Simulation summary

According to PBEsol, Rb<sub>2</sub>H<sub>2</sub>S (I4/mmm, No. 139) has an electron effective mass of 0.48 m₀.
According to PBEsol, HgPbSSe (P3m1, No. 156) (remark: doubtful) has an electron effective mass of 0.15 m₀.